Calculated properties

formula & symmetry & case & method & result \\
\hline
Sc5PdZn4 & P4/mmm, tetragonal & - & DFT-PBEsol & minimum optical phonon frequency ω_min at the Γ point (imaginary modes negative) 64.67 1/cm \\
CuAu5In2 & Pmm2 & +2% biaxial strain in the (010) plane, other dimensions held & MACE-MPA-0 (machine-learned potential) & elastic strain energy 8.870 meV atom⁻¹; average in-plane normal stress (+ tensile, − compressive) 3.573 GPa \\
Bi2Ge3O9 & P63/m & -1.2% biaxial strain in the (11-20) plane & r2SCAN0 & calculated smallest direct gap 5.485 eV \\
PtRu8 & I4/mmm & - & DFT-HSE06 & ΔEf 0.10 eV atom⁻¹ \\
Pt4GeSe5 & R-3m & - & DFT-PBEsol & calculated energy gap 0.00 eV \\
MnRuRhGe & F-43m, cubic & -3% (001) biaxial strain & DFT (LDA) & total magnetic moment per atom 0.96 μ_B/atom \\
InCrGaF6 & C2, monoclinic & - & DFT-r2SCAN & Debye temperature derived from elastic moduli 223.2 K \\
Mn6NiBi2 & P-62m & -1% biaxial strain in the (10-10) plane & HSE03 & calculated energy gap 0.00 eV \\